compound, case, method, remark, result
pair of neutral Be and Sb atoms in vacuum, "lowest-lying state found, measured from the free-atom dissociation limit", scalar-relativistic Hartree-Fock, not checked against measurements, pair interaction energy at an interatomic distance of 0.4 Å 836.5 eV; pair interaction energy at an interatomic distance of 0.45 Å 623.2 eV; pair interaction energy at an interatomic distance of 0.5 Å 476.4 eV; pair interaction energy at an interatomic distance of 0.6 Å 284.4 eV; pair interaction energy at an interatomic distance of 0.7 Å 171.9 eV; pair interaction energy at an interatomic distance of 0.8 Å 107.0 eV
pair of neutral Sn and Re atoms in vacuum, "lowest-lying state found, measured from the free-atom dissociation limit", scalar-relativistic MP2, "not checked against measurements; lacks spin-orbit coupling, which matters here", pair interaction energy at an interatomic distance of 1.1 Å 188.7 eV; pair interaction energy at an interatomic distance of 1.2 Å 123.5 eV; pair interaction energy at an interatomic distance of 1.3 Å 81.17 eV; pair interaction energy at an interatomic distance of 1.4 Å 53.66 eV; pair interaction energy at an interatomic distance of 1.5 Å 35.14 eV; pair interaction energy at an interatomic distance of 1.6 Å 23.25 eV